CaHg2Sb2 in No. 139, at 4 GPa / PET-OMat-S (machine-learned potential) / volume 26.8 Å³ per atom